Formula; Space group; Method; Weiss temperature θW [K]
C12H32CuLi2O18; P1; r2SCAN+rVV10; -0.65